Calculated properties

We ran optB88-vdW on the orthorhombic Ru5Nb(100) surface [Cmmm] (thickness t = 3.8 Å) and found that its work function φ is 4.16 eV. We ran PBEsol+DMFT on a v(Sc)^{×} center in tetragonal Fe4ScSi2 [P4_2/mnm] (cell size N_atoms = 28) and found that its largest paramagnetic-state d-shell local moment at long times is 0.782 μB and its maximum equal-time d-shell moment is 1.898 μB. We ran LDA on a Cl(N) center in cubic SiN2 [Pa-3] (substituted fraction x = 1/16) (remark: doubtful: it includes the strain energy of another functional's geometry) and found that its substitution energy is 7.35 eV. When the (100) surface of InMnF3 [C2/m] (10.8 Å film) is calculated with r²SCAN (remark: not the ground state), the E_vac − E_CBM is 2.56 eV. When triclinic ordered Sn0.5Ge0.125Si0.375 [P1] is calculated with r²SCAN, the unit-cell edge length a is 4.261 angstrom, the lattice parameter b is 7.390 angstrom and the cell parameter along the c axis is 7.408 angstrom. We ran HSE on a Cu(Ni) center in tetragonal Ni2ZrSi2 [I4/mmm] (substituted fraction x = 1/10) and found that its DOS within ~0.4 eV of E_F is 0.359 states/eV per atom. When Sn4Ge6S2Te7Se [Pm] is calculated with HSE, the calculated band gap is 0.33 eV. We ran SevenNet-l3i5 (machine-learned potential) on a neutral Ru-on-Y antisite (14-fold site) in Y4RuPt3 [P4/mmm] (32-atom cell, from the pure elements) and found that its energy of formation is 2.76 eV. When a Bi(Sn)^{×} center (site 1 of 2) in monoclinic BiSn2LiSe4 [P2/m] (cell size N_atoms = 32) is calculated with HSE, the calculated E_LUMO − E_HOMO is 0.000 eV. When an atomically thin sheet of rhombohedral Sn2VS6 [R-3] (layer count 2) is calculated with HSE06+D3(BJ), the work function φ is 6.15 eV. When a Ti(i)^{×} center in monoclinic ordered Zr0.5Ti0.5Ge2O6 [C2] (cell size N_atoms = 36) is calculated with HSE, the calculated largest energy gap near the Fermi level is 2.849 eV, the calculated E_LUMO − E_HOMO is 2.849 eV and the max. atomic spin moment m_s is 0.726 μB. When the tetragonal Ga2Mg(110) surface [I4/mmm] (thickness t = 8.6 Å) is calculated with GAM, the surface energy is 0.72 J/m².